Computed values

## SiMe3(NMe2) adsorbed on bare Ge(100), with buckled dimers (p(2×2)), undissociated, 0.78 molecules/nm²
r2SCAN+rVV10 results
shortest bond from adsorbate N to surface Ge: 2.19 angstrom
largest change in Si–N bond distance upon adsorption: 0.097 angstrom
largest change in C–N bond distance upon adsorption: 0.036 angstrom
largest change in Si–C bond distance upon adsorption: -0.018 angstrom

## pyridine adsorbed on Si0.5Ge0.5(100)-(2×1), with one Cl on each dimer atom, undissociated, 0.82 molecules/nm²
r2SCAN+rVV10 results
remark: one random arrangement of the alloy; a bond of the surface opens
shortest bond from adsorbate N to surface Ge: 2.00 angstrom
largest Δr(C–C) upon adsorption: -0.012 angstrom
largest change in C–N bond distance upon adsorption: 0.012 angstrom